Computed values

LaPtSi (space group P213, No. 198) by r2SCAN → mean atoms-in-molecules (AIM) basin volume for La 22.7 Å3, mean atoms-in-molecules (AIM) basin volume for Pt 29.4 Å3, mean atoms-in-molecules (AIM) basin volume for Si 15.2 Å3
Ag2AsSe5 (space group P1, No. 1) by r²SCAN+rVV10 → smallest selenium–selenium separation d_min 2.32 Å, d_NN(As–Se) 2.35 Å, d_NN(Ag–Se) 2.55 Å
Ta2Pd9Au (space group P4/mmm, No. 123) by r2SCAN → electron occupation of the 5d subshell per tantalum atom 3.6, occupied Ta 5d band center relative to the Fermi level -3.74 eV, electron occupation of the 4d subshell per palladium atom 9.2, occupied Pd 4d band center relative to the Fermi level -3.44 eV, electron occupation of the 5d subshell per gold atom 9.7, occupied Au 5d band center relative to the Fermi level -3.98 eV
calcium hexaborate (space group P21/c, No. 14) by r2SCAN → energy separation between the two highest valence bands 0.00 eV
Hf2AsPS2 (space group Imm2) by r2SCAN → electronic density of states at the Fermi level N(E_F) 0.15 per eV per atom
L11 PtCu (space group R-3m, No. 166) by r2SCAN → Pt 5d projected DOS at the Fermi level (states/eV per Pt atom) 0.49, Cu 3d projected DOS at the Fermi level (states/eV per Cu atom) 0.11
VF3 (space group P21/c) by r²SCAN+U → T_Curie 50 K, mean-field transition temperature T_MF 71 K, Weiss temperature θ_W 71 K, bandwidth of spin-wave excitations 38 meV, spin wave stiffness parameter D_sw 40 meV Å², exchange constant A 0.63 pJ/m
C9H10ClNO (space group P-1) by r²SCAN+rVV10 → effective mass of electrons 5.30 m0